{"compound": "defective BaZrO3 in the perovskite structure with 1 O vacancy and 1 Zr-site Ba per 8 f.u.", "system": "most favorable arrangement found, cell and ions relaxed, space group P1, pseudo-cubic axes with a ≤ b ≤ c, monodomain fixed-strain response at 0 K", "method": "r2SCAN+rVV10 with PBEsol's Born charges and ε∞", "remark": "this method missed its lab check; a very soft mode makes the permittivity uncertain along one axis; the cell is polar, so this may be a frozen ferroelectric's response", "smallest eigenvalue of the static dielectric tensor": 33.0, "second-largest principal static dielectric constant": 45.3, "static relative permittivity ε_r (maximum principal value)": 65.3}